Q: What does HSE06 on r2SCAN geometries give for an O atom (bonded to 1 In and 2 Ga; 3.42 Å from the defect) at an O vacancy (charge +2; the missing O was bonded to 1 In, 2 Ga and 1 Zn; nearest metals Ga at 2.2 Å, Ga at 2.2 Å, In at 2.3 Å, Zn at 2.7 Å and In at 3.3 Å) in glassy InGaZnO$_4$ (remark: such values missed their lab check; a learned potential made the glass)?
A: The NQCC C_Q for ¹⁷O is 6.38 MHz.

Q: What does scalar-relativistic MP2 give for an isolated Ga⁰–Y⁰ atom pair (spin-polarized (unrestricted), lowest state found) (remark: less sure, as one determinant describes the pair poorly; unlike r2SCAN's)?
A: The N$_α$ − N$_β$ at R = 2.4 Å is 4.